Calculated properties

* AlPtCoMn(110) surface (space group F-43m, #216), 4.2 Å thin film: GAM workfunction 4.42 eV
* TlBr2I (space group P63/mmc, #194), Cl at the I position (Cl_I), 1 out of 8: PBEsol substitution energy 0.37 eV
* Pd6Y2P3 (space group P31m, #157), neutral Y antisite on the Pd site (Y_Pd) (3-fold site), 33-atom cell, chemical potentials of the pure elements: r²SCAN-L (remark: doubtful: it includes the strain energy of another functional's geometry) formation energy E_f 0.08 eV
* BaCaTi2O6 (space group Pmm2): PBEsol V/N 12.1 Å³/atom
* Zn4HgS3Se2(010) surface (space group Imm2, #44), 7.9 Å thin film: HSE06 mean nearest-neighbour (NN) spacing 2.356 Å, film thickness (nucleus to nucleus) 6.484 Å, shortest interatomic distance d_min 2.290 Å
* BaSi2TeO8 (space group C2/m): PBEsol calculated width of the largest electronic gap close to E_F 2.529 eV, calculated energy gap between occupied and unoccupied states 2.529 eV
* Fe4NbHf5(101) surface (space group P4/mmm, #123), 6.1 Å thin film: r²SCAN (remark: doubtful) electronic density of states near the Fermi level (within about 0.2 eV) 0.973 states/eV per atom
* Ni3Sb (space group I4/mmm), (100) surface, 3.7 Å film: r²SCAN mean nearest-neighbour (NN) spacing 2.425 Å, film thickness (nucleus to nucleus) 2.849 Å, shortest interatomic distance d_min 2.351 Å
* Co3Al3Si (space group R-3m), Ga substituting for Si, 1 in 4: v2-sregTM electronic density of states near the Fermi level (within about 0.4 eV) 0.434 states/eV per atom, spin polarization ratio near the Fermi energy 16.33 %, highest spin magnetic moment among all atomic sites 0.441 Bohr magnetons
* Pt12PdIn3 (space group P4/mmm), Cd substituting for In (site 1 of 2), 1 in 6: SCAN+rVV10 electronic density of states near the Fermi level (within about 0.4 eV) 0.800 states/eV per atom
* Cu4La4O4SSe3 (space group P4mm, #99), neutral vacant O site (Va_O), supercell size: 32 atoms: HSEsol+SOC calculated width of the largest electronic gap close to E_F 1.290 eV, calculated energy gap between occupied and unoccupied states 0.970 eV
* MnGe (space group P6/mmm), (10-10) surface, 11.6 Å film: r²SCAN+rVV10 (remark: doubtful: it includes the strain energy of another functional's geometry) surface energy 1.55 J/m2